Within DFT (PBEsol), Cs3H2F in Immm (+0.75% biaxial strain parallel to (001)) is found to have a static dielectric constant of 10.9.
the calcium silver indium selenide Ca2AgInSe4 in I-42m was studied in DFT (PBEsol), where its static dielectric constant equals 8.6.
Cs5CuO2Te in P4/mmm (pressure: 1 GPa) was studied in DFT (r2SCAN) (remark: doubtful), where its static dielectric constant equals 9.4.
Within DFT (PBEsol), ZnAlBO4 in I-4 (pressure: 8 GPa) is found to have a static dielectric constant of 6.8.
Within DFT (r2SCAN), InAl2N3 in Cc is found to have a static dielectric constant of 9.4.
Within DFT (PBEsol), the cesium lithium magnesium telluride CsLiMgTe2 in I-4m2 is found to have a static dielectric constant of 9.4.
Within DFT (r2SCAN), PoAlGaSe4 in I-4 is found to have a static dielectric constant of 13.9.
LiLa2CuO2S2 in P-4m2 (+0.8% biaxial strain in the (100) plane) was studied in DFT (PBEsol), where its static dielectric constant equals 19.9.